Ru3Pd3Ge2Si in P-6 by HSE -> DOS within ~0.2 eV of E_F 0.715 states/eV per atom
Be2CdSSe2 in Cmc21, on the lattice of Be2ZnSSe2 by GW (G0W0@r2SCAN) -> theoretical bandgap energy 4.25 eV
ZrS2 (zirconium(IV) sulfide) in P63mc by BEEF-vdW -> average volume per atom 24.9 Å³/atom
LiCaIrH6 in F-43m by MACE-MPA-0 (machine-learned potential) -> frequency of the lowest Γ-point optical mode (negative values denote imaginary frequencies) 138.8 cm^-1
MgTiZnGa in Pmmm by GGA-PBEsol -> B_0 94 GPa
MoPdNi2Ge2 in P4mm by GGA-PBEsol -> E_f -0.29 eV/atom
Zn4OTe3 in P-43m by TM (remark: doubtful) -> DOS within ~0.2 eV of E_F 0.263 states/eV per atom
MgZn3S2Se2 in Amm2 by DD-PBE0 -> theoretical minimum direct band gap 3.078 eV
Y4ZnGe3 in P4/mmm by mBEEF -> DOS within ~0.2 eV of E_F 0.689 states/eV per atom
CaMgS2O8 in P-3m1 by LDA -> theoretical bandgap energy 5.64 eV
Mg2Pd in I4/mmm, on the lattice of Ti2Pd by GGA-PBEsol -> frequency of the lowest Γ-point optical mode (negative values denote imaginary frequencies) 212.0 cm^-1, phonon-limited basal-plane resistivity at 300 K 3.950 μΩ-cm, phonon-limited electrical resistivity ρ_c at 300 K 4.702 μΩ-cm, electron-phonon coupling constant λ 0.177, 300 K electron mean free path 25.49 nm
Sr4As2ClBr in P2/m by r2SCAN+rVV10+SOC -> average volume per atom 31.6 Å³/atom